First-principles data

bare Pt(111), ordered monolayer of the carboxylic acid C13H26O2 (R-COOH → RCOO* + ½ H2, R = dodecyl)
functional: optB88-vdW on rev-vdW-DF2 geometries
remark: not checked against measurements; a small difference, which magnifies errors
reaction energy per added molecule (on going from 3.75 to 4.28 per nm², negative if favourable): -1.8 eV
reaction energy per added molecule (on going from 4.28 to 5.00 per nm², negative if favourable): -1.2 eV

uncovered (110) surface of TiO2 with the rutile structure, ordered monolayer of the phosphonic acid C10H6F17O3P (R-PO(OH)2 → RPO3H* + H*, R = 1H,1H,2H,2H-perfluorodecyl, H* on a surface anion)
functional: optB88-vdW on rev-vdW-DF2 geometries
remark: not checked against measurements; sensitive to the slab's thickness; a small difference, which magnifies errors
reaction energy per added molecule (on going from 2.09 to 2.61 per nm², negative if favourable): -3.7 eV
reaction energy per added molecule (on going from 2.61 to 3.49 per nm², negative if favourable): -1.8 eV